[rSCAN] Al7N3Sb4 in #146 (remark: doubtful: it includes the strain energy of another functional's geometry): formation energy = -0.46 eV/atom
[r2SCAN+D3(BJ)] ordered In0.75Ga0.25Se0.75S0.25 in #8, at 4 GPa: lowest optical phonon at the zone centre (negative if imaginary) = 45.17 cm⁻¹
[DFT (r2SCAN)] Mn2CrSn in #216: computed band gap = 0.00 eV
[PET-MAD-S 1.6 (machine-learned potential)] In3Al3As2Sb4 in #156: formation energy = -0.29 eV/atom
[DFT (r2SCAN)] ordered GaP0.2As0.8 in #119, ε_biax = -1.6% in the (001) plane: lowest optical phonon at the zone centre (negative if imaginary) = 64.19 cm⁻¹
[DFT (LDA)] ScPtBi in #216: shear modulus (Hill average) = 48.87 GPa, Young's modulus (Hill average) = 128.8 GPa, elastic constant C11 = 174.6 GPa, elastic constant C12 = 89.87 GPa, elastic constant C44 = 53.75 GPa, Poisson's ratio (Hill average) = 0.318
[DFT (r2SCAN)] CrB-type yttrium monosilicide, +0.8% [100] uniaxial strain: volume = 21.8 Å³/atom
[r2SCAN+SOC] ordered RbMg0.5Cd0.5F3 in #225 (remark: doubtful): hole mass (harmonic mean over directions) = 7.001 m_e
[DFT (r2SCAN)] Ta2TiSi2C5 in P3m1, -1.5% biaxial strain in the (11-20) plane (remark: without LO-TO splitting): highest zone-center phonon frequency = 800 cm-1
[DFT-PBEsol] CaPb3Ga4O10 in P1: longitudinal speed of sound in a polycrystal = 4.809 km/s, transverse speed of sound in a polycrystal = 2.461 km/s, elastic Debye temperature = 347.2 K
[hybrid DFT (HSE06)] Ga4Al3PAs6 in #160, -1.5% [0001] uniaxial strain: lattice constant a = 4.009 Å, lattice constant c = 67.51 Å, density = 4.456 g/cm³, mean distance to the nearest neighbour = 2.428 Å, shortest distance from Ga to its first shell of neighbours = 2.360 Å, longest distance from Ga to its first shell of neighbours = 2.453 Å
[DFT-PBEsol] Sc3Ni2Pt in P-3m1: volume = 16.0 Å³/atom